Compound & Space group & System & Theory & Remark & Result \\
\hline
Ba$_3$SnO & Imma & - & HSE06 & - & computed HOMO-LUMO gap 0.035 eV \\
Ba$_2$PoMnO$_6$ & Fm$\bar{3}$m & neutral native Mn interstitial, calculated in a cell of 40 atoms & TM & not the ground state; doubtful: the moment doesn't fit the electron count, so bands are partly filled on this k-mesh & computed HOMO-LUMO gap 0.000 eV \\
ZrPdAs & P6$_3$/mmc & neutral Zr monovacancy (site 1 of 2), calculated in a cell of 36 atoms & r2SCAN & - & computed HOMO-LUMO gap 0.000 eV \\
Rb$_2$NaMnF$_6$ & I4/mmm & Mn-site Co, substituted fraction x = 1/4 & HSE06 & - & computed HOMO-LUMO gap 1.163 eV; total spin magnetic moment of the cell 16 Bohr magnetons; highest spin moment of any atom 3.733 Bohr magnetons \\
In$_3$GaAs$_4$ & P$\bar{4}$m2 & In-site Sn (site 3 of 3), substituted fraction x = 1/12 & SG4 & - & computed HOMO-LUMO gap 0.000 eV \\
Na2LiCoH6 & P-3m1 & neutral Li-on-Co antisite, 60-atom cell & DD-r2SCANH & - & computed HOMO-LUMO gap 3.039 eV; total spin magnetic moment of the cell 2 Bohr magnetons; highest spin moment of any atom 0.158 Bohr magnetons \\
In$_3$AlAs$_2$Sb$_2$ & Pm & In-site Pb (site 3 of 3), substituted fraction x = 1/12 & optPBE-vdW & - & computed HOMO-LUMO gap 0.000 eV \\
double perovskite Ca$_2$OsInO$_6$ & - & neutral interstitial F, calculated in a cell of 40 atoms & HSE06 & not the ground state & computed HOMO-LUMO gap 0.756 eV; total spin magnetic moment of the cell 11 Bohr magnetons; highest spin moment of any atom 1.663 Bohr magnetons \\
AgPd$_2$AuO$_4$ & P2/m & - & r2SCAN+D3(BJ)-ATM & - & computed HOMO-LUMO gap 0.000 eV \\
delafossite LaCuO2 & R-3m & Ge substituting for Cu, 1 in 8 & r2SCAN+D3(BJ)-ATM & - & computed HOMO-LUMO gap 0.432 eV \\
HP3-silicon disulfide & - & Si-site Fe, Fe doping level: 25% & CAM-B3LYP & - & computed HOMO-LUMO gap 2.981 eV; total spin magnetic moment of the cell 4 Bohr magnetons; highest spin moment of any atom 3.433 Bohr magnetons \\
hexagonal GST-147 & - & - & rVV10 & - & computed HOMO-LUMO gap 0.117 eV \\
CaAl$_2$O$_4$ (monocalcium aluminate) & P2$_1$/m & O-site H (site 3 of 4), H doping level: 12.5% & HLE17 & doubtful & computed HOMO-LUMO gap 0.282 eV \\
CoSb$_2$O$_3$Br$_2$ & - & Sb-site Pb in a sheet, Pb doping level: 12.5% & HSE06 & not the ground state & computed HOMO-LUMO gap 1.766 eV; total spin magnetic moment of the cell 13 Bohr magnetons; highest spin moment of any atom 2.964 Bohr magnetons \\
InGa$_6$P$_3$As$_4$ & R3m & Ga-site Ge (site 1 of 6), substituted fraction x = 1/18 & LDA & - & computed HOMO-LUMO gap 0.000 eV \\
In$_4$Al$_3$P$_3$As$_4$ & Cm & Al-site Si (site 2 of 3), substituted fraction x = 1/9 & GAM & - & computed HOMO-LUMO gap 0.000 eV \\
MgC$_2$O$_4$ (magnesium oxalate) & P2$_1$/c & neutral O monovacancy (3-fold site), calculated in a cell of 28 atoms & DD-r2SCANH & - & computed HOMO-LUMO gap 5.055 eV \\
InGa$_3$Se$_2$S$_2$ & P$\bar{3}$m1 & neutral In monovacancy, calculated in a cell of 48 atoms & r2SCAN+D3(BJ) & - & computed HOMO-LUMO gap 0.000 eV \\
MnGaAlO4 & Cmcm & neutral Al vacancy, 28-atom cell & TM & not the ground state & computed HOMO-LUMO gap 0.026 eV \\
FePSe & P21/c & - & SOGGA & - & computed HOMO-LUMO gap 0.168 eV \\
Fe$_3$GaSn$_2$ & P6/mmm & - & HSE06 & - & computed HOMO-LUMO gap 0.000 eV \\
Ga$_6$PSb$_5$ & P3m1 & neutral Ga monovacancy (site 4 of 6), calculated in a cell of 36 atoms & PBEsol & - & computed HOMO-LUMO gap 0.000 eV \\
BaPbHf$_2$O$_6$ & Amm2 & Pb-site In, substituted fraction x = 1/4 & r2SCAN+rVV10 & - & computed HOMO-LUMO gap 1.004 eV \\
MgMnCr4Se8 & I-4m2 & Ti substituting for Cr, 1 in 8 & HSE06 & - & computed HOMO-LUMO gap 1.259 eV; total spin magnetic moment of the cell 32 Bohr magnetons; highest spin moment of any atom 4.513 Bohr magnetons \\